RPBE on r2SCAN geometries predicts that interstitial Ir (Irᵢ) diffusion in W [Pm3̄n] (remark: the same calculation in r2SCAN missed its lab check) has an energy of the highest transition state relative to the substitutional impurity of 7.51 eV.
optB86b-vdW on r2SCAN geometries predicts that Pd migration by the interstitial mechanism in Hf [P63/mmc] (remark: the same calculation in r2SCAN missed its lab check) has an energy of the highest transition state relative to the substitutional impurity of 2.42 eV.